RuNbO4 in P-421m, (100) surface, 9.6 Å film by GGA-PBEsol => calculated VBM–CBM gap 0.00 eV
tetragonal FeGaAl in I4mm, (100) slab, 12.1 Å thin film by GGA-PBEsol => net magnetization 0.16 μB per atom
monoclinic VMoS2TeSe in Pm by rev-vdW-DF2 => E_form -0.75 eV/atom
tetragonal La5SnTe4 in I4/m by MACE-MPA-0 (machine-learned potential) => E_form -1.49 eV/atom
ScTi5Co6 in Immm, neutral Co-on-Ti antisite (site 2 of 3), 24-atom cell by r²SCAN => average DOS within approximately ±0.4 eV of the Fermi level 0.480 states/eV per atom, DOS spin polarization near EF 54.85 %, total spin magnetic moment of the cell 11.12 μB, maximum local spin moment 2.033 μB
cubic Mn3Ir in Fm-3m by r²SCAN => calculated VBM–CBM gap 0.00 eV [measured: Mn3Ir (L12 (AuCu3 type), Pm-3m): band gap 0 eV (metallic, no gap)]
trigonal Ba3FeTa2O9 in P-3m1 by GGA-PBEsol => single-crystal elastic constant C13 95.89 GPa, single-crystal elastic constant C33 276.7 GPa, single-crystal elastic constant C44 70.86 GPa, maximum local spin moment 3.558 μB, Poisson's ratio (Voigt–Reuss–Hill average) 0.284, polycrystalline longitudinal sound velocity 5.697 km/s
tetragonal ZrCrB in P4/nmm, (001) slab, 13.4 Å thin film by SCAN+rVV10 => E_vac − EF 3.81 eV
Ti3CrRu4 in P4/mmm by GGA-PBEsol => average DOS within approximately ±0.2 eV of the Fermi level 0.734 states/eV per atom, DOS spin polarization near EF 64.98 %, VRH shear modulus G 105.3 GPa, aggregate Young's modulus Y (VRH) 274.9 GPa, single-crystal elastic constant C11 394.4 GPa, single-crystal elastic constant C12 154.5 GPa
tetragonal W8Ru in I4/mmm, (100) slab, 9.4 Å thin film by r²SCAN => specific surface energy 4.21 J/m²
tetragonal YPt2Cu2 in I4/mmm by mTASK => average DOS within approximately ±0.2 eV of the Fermi level 0.282 states/eV per atom
Hf2Zr4CN5 in Pmmm, As substituting for N (site 1 of 3), 1 in 20 by r²SCAN (remark: doubtful) => energy of substitution 4.68 eV
tetragonal Nb3Cu2 in I4/mmm, vanadium atom occupying a Nb lattice site (next to 2 Cu and 12 Nb), on 1 of 15 sublattice sites by GGA-PBEsol => energy of substitution 0.05 eV
TiMoC, thin film exposing the (11-20) face, approximately 8 Å thick, with Hf on the outermost Ti sites by HSE => average DOS within approximately ±0.2 eV of the Fermi level 0.436 states/eV per atom
tetragonal Y2Pt3CuGe4 in P-4m2, neutral V_Ge (site 1 of 3), supercell size: 30 atoms, reference: pure elements by DFT-LDA (remark: doubtful: it includes the strain energy of another functional's geometry) => ΔEf 1.55 eV
1T-platinum disulfide, vanadium atom occupying a Pt lattice site, 16.7% V doping by PBEsol+DMFT => largest long-lived d-shell local moment in the paramagnetic state 2.542 μB, max. instantaneous d moment 2.885 μB
HfTa2Al2, thin film exposing the (100) face, roughly 11 angstroms thick, using the ordered phase's crystallographic axes by DFT-LDA => calculated VBM–CBM gap 0.00 eV
hexagonal Ti2PBi in P6_3/mmc, Te_P, on 1 of 8 sublattice sites by DFT-LDA => average DOS within approximately ±0.4 eV of the Fermi level 0.544 states/eV per atom
trigonal VSnS3Te in P3m1, neutral v_S (site 1 of 3), supercell size: 24 atoms, reference: pure elements by MACE-MPA-0 (machine-learned potential) (remark: doubtful: it includes the strain energy of another functional's geometry) => ΔEf 1.88 eV
rhombohedral Na2LiIrCl6 in R3, neutral Na_i, 40-site supercell by TM (remark: doubtful) => total spin magnetic moment of the cell 0.002 μB, maximum local spin moment 0.000 μB
tetragonal ScCo2In in P4/mmm by BEEF-vdW => average DOS within approximately ±0.4 eV of the Fermi level 0.516 states/eV per atom
Ca3Ni4In4, thin film exposing the (001) face, ≈8-Å-thick layer with the outermost In substituted by Ga, indices in the ordered crystal's lattice basis by HISS (remark: doubtful) => E_vac − EF 4.01 eV
tetragonal Ba4BiSe2 in I4_1/amd by TM => average DOS within approximately ±0.4 eV of the Fermi level 0.663 states/eV per atom
hexagonal ScAgSn in P6_3mc, In_Sn, on 1 of 12 sublattice sites by r2SCAN+SOC => average DOS within approximately ±0.4 eV of the Fermi level 0.232 states/eV per atom